Formula	Space group	Case	Method	Result
lithium aluminum selenide	I4/mcm	-	LDA	average electron effective mass 0.21 mₑ
ordered In0.6Ga0.2Al0.2N	R3m	+3% biaxial strain in the (10-10) plane, other dimensions held	evGW0@r2SCAN	computed bandgap energy 0.6 eV
BaSi2	P4332	+1% uniaxial strain along [001]	PBEsol	energy relative to the unstrained structure 0.479 meV per atom; uniaxial normal stress (compression negative) 0.614 GPa
NiPdV4	Cmmm	-	SevenNet-l3i5 (machine-learned potential)	K0 183 GPa